{"formula": "CuTl5", "sg": "P4/mmm", "xc": "SevenNet-0 (machine-learned potential)", "C44 [GPa]": 1.88, "VRH Poisson's ratio": 0.463, "longitudinal sound speed in the polycrystalline material [km s⁻¹]": 1.737, "transverse wave speed cT in a polycrystalline solid [km s⁻¹]": 0.455, "Debye temperature from elastic constants [K]": 51.24}
{"formula": "trigonal AgIrS₂", "sg": "P3̄m1, #164", "xc": "r2SCAN", "C44 [GPa]": -0.93}
{"formula": "Ru6Rh4CuNi", "sg": "P3m1", "xc": "PET-OMat-S (machine-learned potential)", "C44 [GPa]": 86.69, "VRH Poisson's ratio": 0.295, "longitudinal sound speed in the polycrystalline material [km s⁻¹]": 5.903, "transverse wave speed cT in a polycrystalline solid [km s⁻¹]": 3.183, "Debye temperature from elastic constants [K]": 443.4}
{"formula": "tetragonal CrRh₅", "sg": "P4/mmm, #123", "xc": "PET-OMat-S (machine-learned potential)", "C44 [GPa]": 166.2, "VRH Poisson's ratio": 0.251, "longitudinal sound speed in the polycrystalline material [km s⁻¹]": 6.096, "transverse wave speed cT in a polycrystalline solid [km s⁻¹]": 3.515, "Debye temperature from elastic constants [K]": 486.1}
{"formula": "rhombohedral Al₇Mo₆", "sg": "R3̄m, #166", "xc": "PET-OMat-S (machine-learned potential)", "C44 [GPa]": 70.74, "VRH Poisson's ratio": 0.263, "longitudinal sound speed in the polycrystalline material [km s⁻¹]": 6.601, "transverse wave speed cT in a polycrystalline solid [km s⁻¹]": 3.743, "Debye temperature from elastic constants [K]": 502.0}
{"formula": "tetragonal Co₃Ti₂Y", "sg": "P4/mmm, #123", "xc": "MACE-MPA-0 (machine-learned potential)", "C44 [GPa]": 34.13, "VRH Poisson's ratio": 0.336, "longitudinal sound speed in the polycrystalline material [km s⁻¹]": 5.290, "transverse wave speed cT in a polycrystalline solid [km s⁻¹]": 2.631, "Debye temperature from elastic constants [K]": 356.6}
{"formula": "tetragonal CuGe₄Ir₈Li₃", "sg": "I4/mmm, #139", "xc": "PET-OMAD-S (machine-learned potential)", "C44 [GPa]": 80.96, "VRH Poisson's ratio": 0.309, "longitudinal sound speed in the polycrystalline material [km s⁻¹]": 4.510, "transverse wave speed cT in a polycrystalline solid [km s⁻¹]": 2.369, "Debye temperature from elastic constants [K]": 336.0}
{"formula": "tetragonal AgK₅O₂Te", "sg": "P4/mmm, #123", "xc": "PET-MAD-S 1.6 (machine-learned potential)", "C44 [GPa]": 5.88, "VRH Poisson's ratio": 0.321, "longitudinal sound speed in the polycrystalline material [km s⁻¹]": 3.614, "transverse wave speed cT in a polycrystalline solid [km s⁻¹]": 1.856, "Debye temperature from elastic constants [K]": 200.0}